First-principles data

mBJ run on orthorhombic Ag2SO4 (Fddd), -2% biaxial strain in the (100) plane (remark: doubtful) finished: mh* (harmonic average over directions) = 1.978 m0
MACE-MPA-0 (machine-learned potential) run on Sr2HfSnO6 (I4/m, tetragonal) (remark: without LO-TO splitting) finished: ω_max(Γ) = 744 cm-1
DFT (PBEsol) run on ZrTe2, 2D slab finished: minimum optical phonon frequency ω_min at the Γ point (imaginary modes negative) = 97.87 cm-1
r2SCAN+D3(BJ) run on SnCdSe2, 2D slab, +3% uniaxial strain along a shortest lattice vector, other dimensions held (remark: doubtful) finished: E_vac − E_CBM = 4.2 eV
HSE06@PBE run on ordered Zn0.5Cd0.25Hg0.25S (P-42m, tetragonal), on the lattice of Zn2CdHgSe4 finished: calculated bandgap = 1.4 eV
PBE+D3(BJ) run on ordered W0.5Mo0.5S1.75Te0.25 (P3m1, trigonal), +0.75% biaxial strain in the (0001) plane finished: average volume per atom = 18 Å³ per atom
DFT (PBEsol) run on Ru2RhPt (P3m1, trigonal), -2.4% uniaxial strain along [1-100] finished: avg. transverse strain εT = 0.693 %
DFT (PBE) run on YMn16Ga12 (I-43m, cubic) finished: formation energy per atom = 0.0 eV/atom
PET-OMat-S+D3(BJ) (machine-learned potential) run on ordered RbGe0.5Sn0.5I0.5Br2.5 (Pmmm, orthorhombic) finished: average volume per atom = 37 Å³ per atom
optB88-vdW run on MnNi (Amm2), +2% uniaxial strain along [010] (remark: doubtful: the average over energy may be far from the value at the Fermi level itself, and can even change the other way) finished: mean density of states in a window of roughly ±0.4 eV centred on EF = 1.271 states/eV per atom
rev-vdW-DF2 run on SbVC2, 2D slab finished: mean in-plane stiffness (2D Young's modulus) = 129.6 N/m
MACE-MPA-0 (machine-learned potential) run on Co6PbSb (P4/mmm, tetragonal) finished: bulk elastic modulus = 162 GPa
DFT (PBEsol) run on Ta3Ti2V2C7 (R-3m), -0.75% biaxial strain in the (11-20) plane finished: average volume per atom = 10 Å³ per atom
DFT (PBEsol) run on HfSiC2 (P3m1, trigonal) finished: average volume per atom = 13 Å³ per atom
r2SCAN+D3(BJ) run on ordered Ga0.875Al0.125P (P-4m2, tetragonal), -1.2% biaxial strain in the (001) plane finished: mh* (harmonic average over directions) = 0.251 m0, strain energy = 2.800 meV atom⁻¹, average in-plane normal stress (+ tensile, − compressive) = -1.897 GPa
MACE-MPA-0+D3(BJ) (machine-learned potential) run on CdBiO2Cl (P21/m, monoclinic), +0.5% uniaxial strain along [001] finished: strain energy = 0.112 meV atom⁻¹, uniaxial tensile stress (negative in compression) = 0.373 GPa
PET-OMat-S (machine-learned potential) run on ordered Sc0.5In0.125Al0.375N (C2/m, monoclinic) finished: bulk elastic modulus = 199 GPa
HSE06@PBE run on AlBNP (P3m1, trigonal) finished: calculated smallest valence-to-conduction band gap at the same k-point = 2.128 eV
PBE+D3(BJ) run on InBNSb (P-6m2) (remark: without LO-TO splitting) finished: ω_max(Γ) = 775 cm-1
vdW-DF run on Mg2AsBr (R3m) finished: C33 = 32.36 GPa, C44 = 7.34 GPa, ν (Hill average) = 0.329, polycrystalline P-wave velocity = 3.888 km s⁻¹, aggregate shear-wave velocity VS = 1.961 km s⁻¹, elastic-constant Debye temperature TD = 208.7 K
DFT-LDA run on Mg5HgS3Te3 (P3m1, trigonal) finished: electron band mass = 0.17 m0
DFT-LDA run on GeC (R-3m, rhombohedral) finished: average volume per atom = 12 Å³ per atom
WC run on RbCu3S2 (C2/m), on the lattice of KCu3S2 finished: calculated smallest valence-to-conduction band gap at the same k-point = 0.579 eV
SCAN run on GeBi2SeTe3, 2D slab (remark: doubtful) finished: E_vac − E_CBM = 5.3 eV